Q: What does PBEsol on r²SCAN geometries give for migration of the Nb interstitial in TaB2 (P6/mmm) (remark: not checked against measurements)?
A: The activation energy for migration within the (001) plane is 1.16 eV, the upper bound on the migration barrier for three-dimensional diffusion is 1.98 eV, the transition-state solution energy of Nb, highest saddle, vs. elemental bulk Nb is 12.66 eV, the ΔE (true interstitial − most stable form, on a host atom's site) is 0.08 eV and the migration barrier for purely interstitial diffusion, without occupying a host lattice site is 1.90 eV.

Q: What does RPBE on r²SCAN geometries give for Si migration by the vacancy mechanism in Al (Fm-3m) (on Al's site, paired with a vacancy of Al) (remark: not checked against measurements)?
A: The Em (3D) is 0.55 eV, the energy of the highest solute–vacancy exchange transition state above the lowest-energy solute–vacancy pair is 0.55 eV and the binding energy of the solute–vacancy pair (positive values mean binding) is 0.06 eV.

Q: What does r2SCAN give for Pt migration by the interstitial mechanism in Si2N2O (Cmc21) (path: the lowest for long-range travel along one line, charge 0) (remark: not checked against measurements)?
A: The activation barrier for hopping is 0.77 eV.

Task: estimate the PBEsol result for diffusion of the pair of substitutional Cl and a vacancy on Co sites along the coincidence interface of Si-terminated CoSi2(111) with Si-terminated 3C-SiC(111) (matched at 9:13 surface cells, rotated by 13.9°, SiC strained by 1.5% and 1.5%) (remark: the same calculation in r2SCAN missed its lab check; an idealized interface; a path might leave an antisite behind; a lower path may exist).
Answer: migration barrier along [-101] 2.88 eV, migration barrier along [1-21] 2.88 eV, minimum migration barrier over directions, relative to the bulk value 0.26 eV and migration barrier in the easiest direction minus the bulk's, plus the segregation energy -2.03 eV

Task: estimate the RPBE on r²SCAN geometries result for Mo diffusion by exchange with a vacancy in Nb4N3 (I4/mmm) (on Nb's site, paired with a vacancy of Nb) (remark: not checked against measurements; activation energies built on it missed their lab check).
Answer: activation energy for migration within the (001) plane 3.39 eV, upper bound on the migration barrier for three-dimensional diffusion 4.20 eV and energy of the highest solute–vacancy exchange transition state above the lowest-energy solute–vacancy pair 3.02 eV

Q: What does optB86b-vdW on r²SCAN geometries give for Na diffusion by exchange with a vacancy in OsAl (Pm-3m) (on Os's site, paired with a vacancy of Os) (remark: not checked against measurements; an upper bound; activation energies built on it missed their lab check)?
A: The Em (3D) is 2.87 eV and the energy of the highest solute–vacancy exchange transition state above the lowest-energy solute–vacancy pair is 0.80 eV.

Task: estimate the RPBE on r²SCAN geometries result for Co diffusion by exchange with a vacancy in Ni2Al3 (P-3m1) (on Ni's site, paired with a vacancy of Ni) (remark: not checked against measurements; activation energies built on it missed their lab check).
Answer: activation energy for migration within the (001) plane 2.55 eV, upper bound on the migration barrier for three-dimensional diffusion 2.59 eV and energy of the highest solute–vacancy exchange transition state above the lowest-energy solute–vacancy pair 2.55 eV

Q: What does PBEsol on r²SCAN geometries give for W diffusion by exchange with a vacancy in TaN (P-62m) (on Ta's site, paired with a vacancy of Ta) (remark: not checked against measurements; a lower path may be missing; activation energies built on it missed their lab check)?
A: The activation energy for migration within the (001) plane is 4.50 eV, the upper bound on the migration barrier for three-dimensional diffusion is 5.57 eV and the energy of the highest solute–vacancy exchange transition state above the lowest-energy solute–vacancy pair is 4.50 eV.